First-principles data

Formula & Symmetry & System & Method & Remark & Substitution energy E_sub [eV] \\
\hline
AlPd₉Ti₂ & P4/mmm & Sn(Al) center, sublattice concentration 1/4 & r2SCAN & - & 0.57 \\
Ga₂SbY & P4/mmm & Al(Sb) center, sublattice concentration 1/8 & r2SCAN & - & 0.10 \\
2H-SeZn & - & Ag(Zn) center, sublattice concentration 1/18 & LDA & doubtful: it includes the strain energy of another functional's geometry & 1.97 \\
GaMo₆Si & Pm-3 & W(Mo) center, sublattice concentration 1/24 & HSE06 & doubtful: it includes the strain energy of another functional's geometry & 0.33 \\
wurtzite AsIn & P6₃mc & Cr(In) center, sublattice concentration 1/18 & AM05 & doubtful: it includes the strain energy of another functional's geometry & 1.83 \\
Al₂N₂TaTi₃ & P3m1 & O(N) center (next to 3 Ta and 3 Ti), sublattice concentration 1/8 & r2SCAN & - & -0.68 \\
V7Ge & Pm-3 & As substituting for Ge, 1 in 4 & LDA & doubtful: it includes the strain energy of another functional's geometry & -0.56 \\
BaSi2 & P4332 & Pb substituting for Si, 1 in 32 & MS-PBEl & doubtful: it includes the strain energy of another functional's geometry & 0.44 \\
AuCaPd & C2/m & Cd(Au) center, sublattice concentration 1/12 & SOGGA & doubtful: it includes the strain energy of another functional's geometry & 0.44 \\
Cd₅Se₇Zn₂ & R3m & Te(Se) center (site 3 of 7), sublattice concentration 1/21 & TM & doubtful: it includes the strain energy of another functional's geometry & 0.31 \\
BiCuSr & R3m & Ag(Cu) center (7-fold site), sublattice concentration 1/8 & r2SCAN & - & -0.11 \\
IrSc₅Zn₄ & P4/mmm & Mn(Sc) center (site 1 of 3), sublattice concentration 1/20 & MACE-MPA-0 (machine-learned potential) & - & 0.93 \\